Simulation summary

Q: What does r²SCAN on r²SCAN+rVV10 geometries give for a surface Zr atom (bonded to 6 O, and to O of the adsorbate; 1.6 Å below the adsorbate-free surface's top heavy atom) beside intact adsorbed N2O on ZrO$_{2}$($\bar{1}$11) (monoclinic, hydroxylated, bridging OH at 4.5 nm⁻²) (surface concentration Γ = 0.75 nm⁻²)?
A: The Bader charge on Zr in the ground state is 2.63 e and the atoms-in-molecules (AIM) charge on Zr with the core vacancy present and its charge counted is 2.69 e.